Computed values

Task: estimate the r2SCAN result for a Zn atom (bonded to 4 O; 3.87 Å from the defect) at an O vacancy holding one H (charge -1; as H on metal; the missing O was bonded to 1 In, 1 Ga and 2 Zn; nearest metals Zn at 1.8 Å, In at 2.0 Å, Ga at 2.2 Å, Zn at 2.3 Å and In at 3.4 Å) in amorphous InGaZnO₄ generated with a cooling rate of 270 K/ps (remark: such values missed their lab check; a learned potential made the glass; it may ionize in a larger cell; metals trap two of the electrons, and in HSE06 such forms are almost never as stable as charge +1; includes a lasting rearrangement of the glass).
Answer: quadrupole coupling C_Q of ⁶⁷Zn 18.4 MHz and field-gradient asymmetry η 0.04